When a (01-15)-oriented Hf₃CaN₄ surface (space group R-3m, No. 166) is calculated with r2SCAN, the workfunction is 2.34 eV.
When the lithium interstitial (Liᵢ) in coesite (SiO₂) (space group C2/c, No. 15) is calculated with r2SCAN, against HSE06's band edges, the donor level below the CBM is 1.44 eV and the distance of the deepest charge transition level from the closer band edge is 1.44 eV.
When BiGdSrBaO₆ (space group P2₁, No. 4) is calculated with HSE06, the calculated direct gap Eg^dir is 3.86 eV.
We ran HSE06 with spin-orbit coupling where it matters, over all directions on Bi₄O₇ (space group P-1, No. 2) and found that its electron effective mass m* is 1.13 mₑ.
We ran r2SCAN on Zn₇Fe (space group Fm-3m, No. 225) and found that its formation energy is 0.01 eV/atom.
When a (131)-oriented Ta₈B₁₁ surface (space group Cmcm, No. 63) is calculated with r2SCAN, the workfunction is 4.36 eV.
When a (011)-oriented Ru₅MnSc₆ surface (space group Immm, No. 71) is calculated with r2SCAN, the Ead (intact H₂O, r2SCAN) is -0.92 eV.
We ran r2SCAN+rVV10 on a (001)-oriented Cd₃Hg₂SeS₄ surface (space group I-4m2, No. 119) (remark: may be polar) and found that its surface energy per unit area is 1.37 J m⁻².
We ran r2SCAN on CdZr (space group P4/nmm, No. 129) and found that its density ρ is 7.75 g cm⁻³, its formation energy ΔEcp relative to the most competing phases is 12 meV atom⁻¹, its cohesive energy (E_coh) is 3.51 eV/atom and its N(EF) is 0.70 per eV per atom.
We ran RPBE on the (10-10) surface of Zr5Pb3Sn (space group P63/mcm) and found that its ΔE_ads of undissociated H₂ at the RPBE level is -0.10 eV.
When NiLiBO₃ (space group C2/c, No. 15) is calculated with r2SCAN+U, the calculated direct gap Eg^dir is 3.32 eV.
When a neutral cadmium vacancy defect (Vac_Cd) in Zn₂CdMgO₄ (space group I-42m, No. 121) is calculated with r2SCAN+rVV10, the change in total supercell magnetisation on introducing a vacancy is 2 μ_B.
We ran r2SCAN+rVV10 on β-SrNH and found that its magnetic moment is 0.00 μ_B/atom.
When LaSc2Si4 (space group Immm) is calculated with r2SCAN, the compression modulus is 98 GPa.
We ran r2SCAN on a (021)-oriented alpha-IrV surface and found that its surface energy per unit area is 2.77 J m⁻².
When the (021) surface of Ca3Cu2Zn3 (space group Cmcm) is calculated with r2SCAN, the workfunction is 2.95 eV.
We ran r2SCAN+rVV10 on the (01-12) surface of Ho4Se3 (space group R-3m) and found that its surface energy per unit area is 1.05 J m⁻².
When Pt7Ga (space group Fm-3m) is calculated with r2SCAN, the shear modulus is 58 GPa and the Young's modulus of elasticity is 161 GPa.
We ran RPBE on a (105)-oriented ZnCeGe₂ surface (space group I4/mmm, No. 139) and found that its O adsorption energy (RPBE) is -1.82 eV, its RPBE-calculated adsorption energy E_ads for CO is -0.95 eV and its ΔE_O* − ΔE_CO* from RPBE is -0.87 eV.
We ran r2SCAN+rVV10 on a (001)-oriented MgAg₂SiTe₄ surface (space group I-42m, No. 121) and found that its electron affinity χ from a semilocal functional is 3.89 eV and its semilocal ionisation potential IP = E_vac − EV is 4.88 eV.
When the (130) surface of LaNi4Si (space group Cmmm) (no spin) is calculated with r2SCAN, the surface energy per unit area is 1.74 J m⁻².
When LiGeSbSe₃ (space group P1, No. 1) is calculated with the study of doping limits (r2SCAN+rVV10, against HSE06's band edges), the p-type doping limit above the VBM is 0.11 eV and the n-type doping limit below the CBM is 0.57 eV.
When RuBaP (space group P4/nmm, No. 129) is calculated with r2SCAN+rVV10, the volume per atom is 26.9 A^3/atom.
We ran HSE06 on AgIn2SbTe2 (space group I-4m2) and found that its calculated band gap is 0.50 eV.
We ran r2SCAN+rVV10 on In₂CaP₂ (space group P6₃/mmc, No. 194) and found that its compression modulus is 62 GPa.
When the (011) surface of RuSb (space group Pnma) is calculated with r2SCAN+rVV10, the surface energy per unit area is 1.63 J m⁻².
When a (11-23)-oriented Zr₃HfO surface (space group R3, No. 146) is calculated with r2SCAN+rVV10, the surface energy per unit area is 2.17 J m⁻².
We ran r2SCAN on Pb2TmSbO6 (space group C2/c) and found that its compression modulus is 128 GPa.
We ran r2SCAN+rVV10 on ZnCa₅O₆ (space group C2, No. 5) and found that its formation energy is -2.96 eV/atom.
When Zr₃AsN (space group Cmcm, No. 63) is calculated with r2SCAN, the density ρ is 7.21 g cm⁻³, the formation energy ΔEcp relative to the most competing phases is -41 meV atom⁻¹, the cohesive energy (E_coh) is 6.40 eV/atom and the N(EF) is 0.31 per eV per atom.
We ran r2SCANh on Ga₇Bi₂₄AsO₄₈ (space group Cm, No. 8) and found that its magnetic moment is 0.00 μ_B/atom.
We ran r2SCAN on a (10-11)-oriented Ni₃Gd₂Si surface (space group P6₃/mmc, No. 194) and found that its workfunction is 2.96 eV.